hydroxylated monoclinic HfO2(001) surface bearing 7.6 bridging OH per nm², reaction O-H* + AlEt3 → O-AlEt2* + C2H6 (first ligand exchange), cell area 1.06 nm²; transition-state theory on HSE06-D3(BJ)//r2SCAN+rVV10 (remark: r2SCAN+rVV10 missed its lab check on barriers); base-10 logarithm of the forward reaction rate constant (s⁻¹) from the adsorbed complex at 100 °C: 9.3; base-10 logarithm of the forward reaction rate constant (s⁻¹) from the adsorbed complex at 200 °C: 10.1; base-10 logarithm of the forward reaction rate constant (s⁻¹) from the adsorbed complex at 300 °C: 10.5; base-10 logarithm of the forward reaction rate constant (s⁻¹) from the adsorbed complex at 400 °C: 10.9
amorphous Ga-Zn oxide (Ga:Zn = 5:1), Ga atom (bonded to 4 O; 2.29 Å from the defect) at interstitial H (charge -1; as H on metal; nearest metals Ga at 1.6 Å, Ga at 2.3 Å, Ga at 2.6 Å, Ga at 3.0 Å and Ga at 3.2 Å); r2SCAN meta-GGA (remark: not checked against measurements; a learned potential made the glass; usually not the lowest form at this charge; without the cell's charged background, about 0.2 eV higher per unit of positive charge; with the core hole its sign may differ); initial-state Ga 1s binding energy relative to the average for gallium in the defect-free film: -0.24 eV; defect-induced initial-state shift in the Ga 1s binding energy of the same atom: -0.09 eV
hydroxylated monoclinic ZrO2(-111), with 4.5 bridging OH per nm², surface Zr atom (bonded to 6 O, and to N of the adsorbate; 1.2 Å below the adsorbate-free surface's top heavy atom) beside the adsorbed product of the step O-H* + SiH(NMe2)3 → O-SiH(NMe2)2* + HNMe2, coverage 0.75 per nm²; r2SCAN ΔSCF on r2SCAN+rVV10 geometries (remark: its lab check passed, but had no case like this; its calibration, in a metal, may not carry over; the product may have lower forms; less sure for a transition metal in a compound); EB(Zr 3d5/2) (adsorbate-free surface E_vac = 0, calibrated to one experimental line): 186.37 eV
interstitial O in amorphous Ga-Zn oxide (Ga:Zn = 2:1), at a site where it rests at charge 0 as a peroxide ion, with O bonded to Ga at 1.96 Å, Zn at 2.02 Å, and O bonded to Zn at 1.98 Å, Ga at 1.98 Å, Fermi level at the conduction band minimum, against ½O2; DD-PBE0 (remark: a learned potential made the glass; not checked against measurements, and a related check on crystals missed; one site in one model); E_f (q = 0): 1.14 eV